Simulation summary

* Ba3CdSn2O8 (space group Pm): vdW-DF3-opt2 excess enthalpy over a mechanical mixture of Pbam Ba₂SnO₄ and Pbam Cd₂SnO₄ 16.31 meV per atom